Computed values

We ran HSE06+D3(BJ) on YBi3S4Se2 (Pm, #6) and found that its theoretical band gap is 1.56 eV.
We ran DFT (r2SCAN) on SrAg2PbCl6 (R-3, #148) (uniaxial [1-100] strain of +1.5%) and found that its theoretical band gap is 3.71 eV.